1. MoZrN2 (P-6m2): PBEsol formation energy -1.07 eV per atom
2. Sc2LiAgTe4 (Ima2, orthorhombic): PBEsol hole mass (harmonic mean over directions) 0.373 m_e
3. NbMoCr3C2 (Cm, monoclinic), +1% uniaxial strain along [001]: HSEsol calculated band gap 0.00 eV
4. Hf2Co3Si4 (P-3m1): vdW-DF-C09 (remark: doubtful: it includes the strain energy of another functional's geometry) formation energy -0.40 eV per atom
5. C28H16N2 (C2/c, monoclinic), at 1.5 GPa: HSE06+D3 longest distance from C to its first shell of neighbours 1.425 Å, change in volume -9.776 %
6. Nb8Mn (I4/mmm): r2SCAN+rVV10 volume 17.0 Å³ per atom
7. TaSiC2 (Pmm2), on the lattice of GeSiC2: r2SCAN density of states within about 0.2 eV of the Fermi level 0.225 states/eV per atom, mean Fermi velocity 6.129 10⁵ m/s
8. Ta2Mn4FeIr (Pm, monoclinic): LDA (remark: not the ground state) density of states within about 0.2 eV of the Fermi level 1.170 states/eV per atom, spin polarisation near the Fermi level -8.46 %, largest spin moment on one atom 1.265 μB
9. Zn6S2Te3Se (P1, triclinic), at 1 GPa: PBEsol calculated band gap 1.23 eV
10. Mg4MnCd3S4Te4 (Cm, monoclinic), +4.5% uniaxial strain along [010]: AM05 net magnetic moment 0.31 μB per atom
11. FeNi4Zn3 (P4/mmm), +1% biaxial strain in the (001) plane: PBEsol net magnetic moment 0.42 μB per atom
12. ScPt2Hg (P4/mmm, tetragonal): r2SCAN-L formation energy -0.65 eV per atom